Q: What does r2SCAN+D3(BJ) give for orthorhombic ErSeBr (Pmmn, no. 59) (remark: not the ground state)?
A: The magnetic moment per atom is 1.00 μB/atom.

Task: estimate the PBEsol result for rhombohedral MgCd₆S₃Se₄ (R3m, no. 160).
Answer: calculated energy gap 0.00 eV

Q: What does r2SCAN give for cubic Pb₂HfZrO₆ (Fm3̄m, no. 225)?
A: The ρ is 9.090 g/cm³, the average nearest-neighbor distance is 2.240 Å, the cell length a is 8.292 Å and the ⟨d⟩ from the Zr site to its 6 NNs is 2.080 Å.

Q: What does BEEF-vdW give for tetragonal Sc₂Ni₄AlSi₃ (P4̄m2, no. 115) (on the lattice of Y2Ni4AlSi3)?
A: The calculated energy gap is 0.00 eV.